Crystal; Symmetry; System; Theory; Remark; Result
amorphous phase of In-Ga-Zn-O with 5:1:3 cation stoichiometry; -; "Ga atom (bonded to 4 O; to 5 O without the defect; 3.37 Å from the defect) at interstitial H (charge -1; as a hydroxyl; nearest metals Zn at 2.3 Å, In at 2.6 Å, Ga at 2.8 Å, In at 2.9 Å and Zn at 3.0 Å)"; HSE06 on r2SCAN geometries; "such values missed their lab check; a learned potential made the glass; it may ionize in a larger cell; metals trap two of the electrons, and in HSE06 such forms are almost never as stable as charge +1"; ⁷¹Ga quadrupolar coupling constant C_Q 15.4 MHz
the aqueous cleavage of the Hf-O bond of Hf(OH)3-OZr(OH)3 (a cluster model of doped or mixed HfO2) by HF2⁻; -; 3 further explicit waters, etchant at 1 mol/L, a path on which the metal first binds the new group; LC-ωPBE-D3(BJ)/SMD//B3LYP-D4; "this method missed its lab check; includes the metal's uptake of water; the metal may hold too few waters; forms with a further bridge, which can be much lower, were left out"; Gibbs free energy of the product complex relative to the separated reactants at 25 °C -149.8 kJ mol⁻¹
aluminum nitride; P6₃mc, #186; (10-10) cleavage with Ni occupying interstitial sites on the fracture plane, wurtzite phase, Ni areal density 1.62 nm⁻² (1 per 4 in-plane primitive cells), neutral supercell, cleavage plane between atomic layers separated by 1.79 Å, mixed Al/N termination on each side, Ni in the uncleaved crystal; DFT (r2SCAN); -; "Bader charge on Ni -0.40 e; d_min(Ni-N) 1.94 angstrom; out-of-plane expansion at the sheet 0.09 angstrom"
first activated complex formed as H₃PO₄ splits the zirconium–oxygen bond of Zr(OH)₃-OZr(OH)₃ (a cluster mimicking ZrO₂) in aqueous solution; -; "4 further explicit waters, etchant at 1 mol/L, a path on which the metal first binds the new group; at this point: Zr-O forms"; B3LYP-D4/C-PCM; -; "Zr–O distance to the leaving group 2.191 angstrom; imaginary frequency (absolute value) 81 cm-1; interatomic distance r(Zr-O) for the developing bond 2.950 angstrom; ∠(forming bond, bond to LG) 70 degrees"
C₂H₅* dissociation to C₂H₄* + H* at the (100) surface of iridium; -; -; rev-vdW-DF2; this method missed its lab check; Ea from the adsorbed reactant 0.25 eV
Pca2_1 ZrO₂ (100) slab in vacuum (6 cation layers); -; In-doped in the outermost cation plane, 2 Zr replaced and 1 O removed per 1×2 cell of 51 Å², no adsorbates, polar axis c; r2SCAN+rVV10; "this method missed its lab check; the doped film is only metastable; the doped film is only metastable with the dopants in the middle; includes a rearrangement of a face with the dopants in the middle"; segregation energy of indium relative to the middle of the film, negative if favourable -0.575 eV per In
bare monoclinic ZrO2(-111); -; "band of the C-H stretch of CH3 bonded to N (the lower in wavenumber of 2 such; one mode per cell) at the reacting site after the step SiMe3(NMe2) → SiMe3* + NMe2*, 1.3 nm² cell"; r2SCAN+rVV10; the product may have lower forms; "d_avg of the bonds involved in the stretching mode 1.121 angstrom; Cartesian IFC between the bonded atoms in the bond direction 23.1 eV/Å²"
a-Si₃N₄ carrying 4.3 F and 4.3 NH per square nanometre; -; "O atom (in CO; bonded to C) of reacted CO (inserted into a surface Si-N bond), 0.86 nm⁻² coverage"; HSE06 ΔSCF on r2SCAN+rVV10 geometries; "not checked against measurements; one small patch, and a learned potential made the glass; the surface is metastable, as it has a lower form; other products may be lower"; EB(O 1s) − EB(O 1s, O bonded to C in CO gas) -6.70 eV
α-gallium nitride; -; defect pair of a substitutional aluminum impurity at the gallium site and a substitutional beryllium impurity at the gallium site (Al_Ga–Be_Ga), charge 0, spin 1/2, about Cs symmetry, nucleus: N with 1 Al at 1.89 Å and 2 Ga at 1.94 Å, with the most spin; PBEsol on HSE06 geometries; -; "a_iso(¹⁴N) 16.4 MHz; nitrogen-14 anisotropic hyperfine parameter (A∥ − a)/2 25.0 MHz; ¹⁴N quadrupole coupling constant e²qQ/h 2.83 MHz; integrated spin magnetization in the atom's Voronoi volume 0.550 electrons"
a-HfO₂-coated a-InGaZnO₄; -; "O atom (bonded to 1 Ga at 1.83 Å and 2 Zn at 1.91 to 1.97 Å; 4.8 Å from the defect's centre; 1.4 Å into the amorphous InGaZnO4 from the interface) at an O vacancy (charge 0; 2.4 Å into the amorphous InGaZnO4 from the interface) in a stack"; r2SCAN ΔSCF on HSE06 geometries; "atoms' shifts narrowly missed their lab check; one small model of the interface; includes a wider rearrangement of the stack; atoms move off their sites; not converged with the cell's size"; ΔBE(O 1s) vs. the interior mean of defect-free amorphous InGaZnO₄ -0.75 eV
bixbyite indium(III) oxide; -; defect pair of a substitutional aluminum impurity at the indium site and a substitutional magnesium impurity at the indium site (Al_In–Mg_In), charge state 0, total spin 1/2, In sites with CN = 6 (avg. In–O 2.18 Å) and CN = 6 (avg. 2.19 Å), point group ≈ C1; DD-PBE0 on HSE06 geometries; a lower, rearranged state exists; "sum of Al atomic spin populations -0.01 electrons; sum of In atomic spin populations -0.01 electrons; sum of Mg atomic spin populations 0.00 electrons; sum of O atomic spin populations 1.03 electrons"
H interstitial close to the Si(111)/SiO₂ interface; -; 0.8 Å on the Si side of interface 1, coordinated by 2 Si at charge +1 and by 1 Si at charge -1; HISS; "one site in one model; shallow levels aren't counted; its depth differs with its charge"; "ground-state charge state in the p-type limit (EF at the Si VBM) 1 e; stable defect charge at the n-type limit of the Si gap (EF = E_CBM) -1 e"